formula; space group; system; theory; remark; electron affinity [eV]
(11-20)-oriented InAl3PAs3 surface; R3m, rhombohedral; 10.1-Å-thick slab; mTASK; -; 3.75
(100)-oriented Cd2SeTe surface; P4/nmm, tetragonal; 4.2-Å-thick slab; r²SCAN+D4; -; 3.99
(110)-oriented CaGaI3 surface; C2/m, monoclinic; 6.5-Å-thick slab; HSEsol; -; 2.66
titanium trisulfide; Cmcm, orthorhombic; two-dimensional structure, 1-layer slab; LDA; -; 5.19
FeAsTe; P21/c; (100) surface, 11.2 Å film; N12-SX; -; 4.04
(11-20)-oriented CsRbCd2P2 surface; P-3m1, trigonal; 8.8-Å-thick slab; r²SCAN; -; 2.21
(001)-oriented orthorhombic strontium stannate surface; Pnma, orthorhombic; 5.7-Å-thick slab; GGA-PBEsol; -; 2.98
(001)-oriented orthorhombic yttrium indium oxide surface; -; 8.2-Å-thick slab; GGA-PBEsol; -; 3.97
(11-20)-oriented RbBrF2 surface; R-3m, rhombohedral; 9.1-Å-thick slab; optB88-vdW; -; 3.15
CaZnO2; P3121; (10-10) surface, 11.0 Å film; r²SCAN; -; 2.20
MgSnZn2O4; Cm; (010) surface, 6.7 Å film; GGA-PBEsol; -; 2.53
W2S3Se; Cm, monoclinic; two-dimensional structure, 1-layer slab; LDA; doubtful; 4.21
(010)-oriented LaCoN3 surface; C2/m, monoclinic; 8.0-Å-thick slab; HSE; -; 2.01
germanium diarsenide; -; neutral As vacancy (site 4 of 4) in a sheet, 48-atom simulation cell; LDA; -; 4.91
(11-20)-oriented Ga4BP5 surface; R3m, rhombohedral; 5.6-Å-thick slab; HSE; -; 4.61
KAuSe; Cmcm; (100) surface, 9.7 Å film; optPBE-vdW; -; 2.92
(001)-oriented CrAsTe surface; P2_13, cubic; 12.5-Å-thick slab; HISS; -; 4.60
(11-20)-oriented Ba2AuP surface; R3m, rhombohedral; 11.4-Å-thick slab; BEEF-vdW; -; 2.45
(001)-oriented IrAsTe surface; P2_1/c, monoclinic; 12.4-Å-thick slab; HSE; -; 4.48
(100)-oriented Cs2CuAuI6 surface; I4/mmm, tetragonal; 8.1-Å-thick slab; r²SCAN+D4; -; 4.82
HfPt4S4Se6; C2/m, monoclinic; two-dimensional structure, 1-layer slab; HSE06+D3(BJ); -; 4.35
(001)-oriented Na3Ca2TaO6 surface; Fddd, orthorhombic; 4.9-Å-thick slab; optB88-vdW; -; 1.58
InSnTe; R-3m, rhombohedral; two-dimensional structure, 1-layer slab; rev-vdW-DF2; -; 4.78
(11-20)-oriented KBiSe2 surface; R3m, rhombohedral; 6.3-Å-thick slab; HLE16; -; 3.81
Ca2CdI6; P-31m, trigonal; two-dimensional structure, 1-layer slab; r²SCAN+D3(BJ); -; 3.59
indium(III) chloride; -; Ti replacing In in a sheet, 1/8 substitution; r²SCAN; -; 5.08
arsenic(III) oxide; -; neutral O vacancy (site 2 of 3) in a sheet, 20-atom simulation cell; HSE; -; 2.09
MoSSe; Pmmn, orthorhombic; two-dimensional structure, number of layers: 2; HSE06+D3; -; 3.94
SnZnSe2; P6_3mc, hexagonal; two-dimensional structure, number of layers: 2; HISS; doubtful; 5.92
In6Ga2TeSe7; -; two-dimensional structure; r²SCAN; doubtful; 4.11
Rb2NbO3F; -; thin film exposing the (100) face, thickness ≈ 10 Å; optB88-vdW; -; 3.52
Cs2FeF6; P-3m1; (11-20) surface, 9.1 Å film; HSE; -; 6.00